Crystal	System	Functional	Remark	Isotropic hyperfine interaction with the oxygen-17 nucleus [MHz]	Axial component of the ¹⁷O hyperfine tensor, (A∥ − A<sub>iso</sub>)/2 [MHz]	¹⁷O quadrupole coupling constant [MHz]	Asymmetry of the EFG tensor	Spin-up minus spin-down electron count in the atom's Voronoi cell [electrons]	p-orbital spin population in the atom's PAW sphere [electrons]
A-La<sub>2</sub>O<sub>3</sub>	pair made of Al incorporated on the La sublattice and Zr incorporated on the La sublattice, charge 0, spin 1/2, about Cs symmetry, nucleus: O with 1 Zr at 2.05 Å and 3 La at 2.40 to 2.46 Å, 2.05 Å from the atom with the most spin, mean of 2 alike	HSE06	this charge is never the stable one	-2.50	-4.37	-0.57	0.08	0.061	0.013